Computed values

Within r2SCAN meta-GGA, a neutral interstitial hydrogen atom (H_i) in Sb8Se5S7 (space group Pm, #6) (40-atom simulation cell, with respect to the elemental phases) (remark: doubtful: it includes the strain energy of another functional's geometry) is found to have a formation enthalpy of 0.96 eV.
the PtPdSi (100) surface (space group I-4m2, #119) (8.0 Å slab) was studied in DFT (PBEsol) (remark: doubtful), where its average DOS within approximately ±0.2 eV of the Fermi level equals 0.419 states/eV per atom.
The (11-20) surface of MoP (space group P-6m2) (9.7 Å film) was studied in rev-vdW-DF2, where its work function equals 4.89 eV.
Sn2Pb2SeS3 (space group I4/mmm, #139) was studied in DFT (PBE) (remark: doubtful: it includes the strain energy of another functional's geometry), where its ΔE_f equals -0.46 eV/atom.
Within vdW-DF-C09, an ultrathin sheet of NbSTe (space group R3m, #160) (2-layer slab) (remark: doubtful) is found to have a work function of 5.10 eV.
Sb substituting for Ir in RuIrO4 (space group Cmmm) (1 in 4) was studied in r2SCAN meta-GGA, where its average DOS within approximately ±0.4 eV of the Fermi level equals 0.450 states/eV per atom.
Within PBE+D3(BJ), an ultrathin sheet of Sb2Se2Te (space group R-3m, #166) (1-layer-thick film) is found to have a nearest-neighbor distance averaged over all atoms of 2.872 angstrom, a thickness t measured between outermost atomic centres of 7.181 angstrom and a cell parameter a of 4.081 angstrom.
Within DFT (PBEsol), a germanium-for-indium substitution (Ge_In) (site 2 of 2) in a sheet of InGa2Se3 (dopant: Ge, 16.7%) (remark: doubtful) is found to have a net magnetic moment of the simulation cell (spin only) of 0.500 Bohr magnetons and a maximum local spin moment of 0.056 Bohr magnetons.
Within PBE+D4, NaLiAg8Cl10 (space group P-1, #2) is found to have an E_mix (ref. NaAg4Cl5 and LiAg4Cl5, both C2/m) of 0.808 meV/atom.
Within HSE06 hybrid DFT, In4Al2P3Sb3 (space group P3m1, #156) is found to have a calculated energy gap between occupied and unoccupied states of 0.174 eV.
Within r2SCAN+rVV10, a neutral molybdenum-on-aluminum antisite (Mo_Al) (next to 8 Al and 4 W) in WMoCuAl5 (space group P4/mmm, #123) (32-atom simulation cell, with respect to the elemental phases) (remark: doubtful: it includes the strain energy of another functional's geometry) is found to have a formation enthalpy of 1.44 eV.
Within DFT (PBEsol), the (11-20) surface of CaCdGeP2 (space group P63mc) (5.9 Å film) is found to have a nearest-neighbor distance averaged over all atoms of 2.481 angstrom, a film thickness measured between the outermost atomic centers of 4.465 angstrom and a shortest interatomic contact of 2.322 angstrom.
Within DFT-LDA, Ti substituting for Sc (site 1 of 2) in ScAuSi (space group P-6m2) (25% Ti) is found to have an average DOS within approximately ±0.4 eV of the Fermi level of 0.360 states/eV per atom.
Within DFT (PBEsol), a germanium-for-silicon substitution (Ge_Si) in YIr2Si2 (space group I4/mmm, #139) (substitution level 1/10) (remark: doubtful: it includes the strain energy of another functional's geometry) is found to have a ΔE_sub of 0.84 eV.
Within PET-OMat-S (machine-learned potential), Ge substituting for Bi in LaBiO3 (space group R3c) (1 in 6) is found to have a ΔE_sub of 0.91 eV.
A sheet of Hf2Sn2S3Se5 (space group Cm) (1 layer) was studied in rev-vdW-DF2, where its directionally averaged hole effective mass (harmonic mean) equals 0.329 m_0.
Within DFT (PBE), a neutral indium vacancy (V_In) (site 2 of 2) in a sheet of BiIn2SbTe6 (supercell size: 20 atoms) is found to have a thickness t measured between outermost atomic centres of 7.485 angstrom, a mean outward relaxation of the nearest neighbours around the defect of -0.456 angstrom and a maximum change in position of a host atom of 2.587 angstrom.
NbCrN (space group P4/nmm, #129) was studied in DFT (PBE), where its average DOS within approximately ±0.2 eV of the Fermi level equals 0.395 states/eV per atom.
In experiments on Rb2SnCl6 (Fm-3m), the formation enthalpy is -1529 kJ/mol (single crystal, 298 K). vacancy-ordered double perovskite Rb2SnCl6 (space group Fm-3m) was studied in r2SCAN meta-GGA, where its ΔE_f equals -1.74 eV/atom.
Within r2SCAN meta-GGA, the HgGeSe2 (100) surface (space group Pmn2_1, #31) (7.8 Å slab) is found to have an ionization potential of 5.69 eV.
Measurements on P3N5 (amorphous) find an optical gap of 5.1 eV (film, approximate value). the gamma-triphosphorus pentanitride (100) surface (space group Imm2, #44) (5.2 Å slab) was studied in HSE06 hybrid DFT, where its calculated E_g equals 1.88 eV.
Within HSE03, YScInN3 (space group Cm, #8) is found to have a calculated largest E_g near the Fermi energy of 1.849 eV and a calculated energy gap between occupied and unoccupied states of 1.849 eV.
Within DFT (PBEsol), Ca2Sn2SiGeO10 (space group C2, #5) is found to have an average nearest-neighbor distance around Si (CN = 4) of 1.654 angstrom and an average nearest-neighbor distance around Ge (CN = 4) of 1.762 angstrom.
Experimentally, W (bcc, Im-3m) has a work function of 4.39 eV (single crystal, (111) face). the A15 tungsten (111) surface (6.9 Å slab) was studied in DFT (PBE), where its work function equals 4.40 eV.
Within r2SCAN meta-GGA, the W3Mo2 (100) surface (space group C2/m, #12) (19.5 Å slab) is found to have an average DOS within approximately ±0.2 eV of the Fermi level of 0.631 states/eV per atom.
Within r2SCAN meta-GGA, the (010) surface plane of titanium monosilicide (TiSi) (space group Cmmm, #65) (12.3 Å slab) is found to have a nearest-neighbor distance averaged over all atoms of 2.639 angstrom, a film thickness measured between the outermost atomic centers of 10.53 angstrom and a shortest interatomic contact of 2.638 angstrom.
Within revPBE, a sheet of TiMoTe3Se is found to have an average DOS within approximately ±0.4 eV of the Fermi level of 0.643 states/eV per atom.
Within PBE+D3(BJ), P substituting for Te in CrSiTe3 (space group R-3) (1 in 18) is found to have a net magnetic moment of the simulation cell (spin only) of 17 Bohr magnetons and a maximum local spin moment of 2.965 Bohr magnetons.
Within DFT (PBEsol), the FeTeSe (100) surface (space group Pmn2_1, #31) (7.5 Å slab) (remark: doubtful) is found to have a work function of 4.89 eV.
A neutral aluminum vacancy (V_Al) in InAlSb2 (space group P3m1, #156) (36-atom simulation cell, with respect to the elemental phases) was studied in DFT (PBE) (remark: doubtful: it includes the strain energy of another functional's geometry), where its formation enthalpy equals 1.65 eV.
the YPt2Ga2 (100) surface (space group I4/mmm, #139) (4.1 Å slab) was studied in DFT (PBE), where its average DOS within approximately ±0.2 eV of the Fermi level equals 0.586 states/eV per atom.
Co substituting for Ti in NaTiO2 (space group R3m) (1 in 7) was studied in r2SCAN meta-GGA, where its cell parameter a equals 2.979 angstrom, its unit-cell edge length c equals 16.66 angstrom, its ⟨d_NN⟩ (dopant site, 6-fold coordination) equals 2.189 angstrom and its ΔV_atom/V_atom equals 0.843 %.